With r2SCAN+rVV10, we obtain for NF3 adsorbed on bare TiN(111), ending in Ti (coverage 1.08 per nm², intact) (remark: the slab's magnetism is unchecked; the slab's magnetism is probably much exaggerated; at best metastable, as a reacted form is lower in r2SCAN+rVV10) a shortest bond from adsorbate N to surface Ti of 2.24 Å and a largest change in F-N bond length on adsorption of 0.029 Å.
With r²SCAN, we obtain for copper in an interstitial position (Cu_{i}) in monoclinic HfO2 (total magnetization (μB): 1 for q = +2, 0 for q = +1) (remark: such values missed their lab check) a relaxation energy (charge +2, from the geometry of charge +1) of 1.71 eV and a relaxation energy (charge +1, from the geometry of charge +2) of 1.35 eV.